Compound	System	Functional	Remark	ΔrE for separately adsorbed species [eV]
removal of the CH3C(CH)CHC(CH2)CH3 ligand from adsorbed Ru(CH3C(CH)CHC(CH2)CH3) on Ru(0001) to form Ru* + CH3C(CH)CHC(CH2)CH3*	-	rev-vdW-DF2	this method puts whole depositions too far uphill	-0.43
CH3CH(CH2)CH3(a) → CH3CH(CH)CH3(a) + H(a) on NiAl(110)-Al/Ni	-	optB88-vdW//rev-vdW-DF2	not checked against measurements	0.38
reaction cyclo[C(CH2CH3)CH2CH2CHCH]* → EtCpH* + H* on Co(0001)	EtCpH: 1-ethylcyclopentadiene	r2SCAN+rVV10//rev-vdW-DF2	not checked against measurements	-0.43
NH* → H* + N* on Al/Sc-terminated Al3Sc(111)	-	r2SCAN+rVV10//rev-vdW-DF2	not checked against measurements	0.48